[r2SCAN] tetragonal TlGa₃S₄ (#97): mass density = 4.956 g/cm3, mean nearest-neighbour distance = 2.489 Å, lattice parameter along the a axis = 7.711 Å, lattice parameter c = 6.107 Å, mean Tl–neighbor distance (4 nearest neighbors) = 3.168 Å, mean Ga–neighbor distance (4 nearest neighbors) = 2.590 Å
[B3PW91] Sc5Al3N8 (P-4): theoretical widest gap in the density of states around E_F = 4.079 eV, theoretical E_LUMO − E_HOMO = 4.079 eV
[PET-MAD-S 1.6 (machine-learned potential)] tetragonal Hg₂ZnTe₃ (#119): min. optical phonon freq. at Γ (imag. as negative) = 22.47 cm^-1
[EV93] monoclinic LaTl₂BiSe₄ (#10), neutral selenium on the bismuth site (Se_Bi), 32-atom supercell: theoretical E_LUMO − E_HOMO = 0.000 eV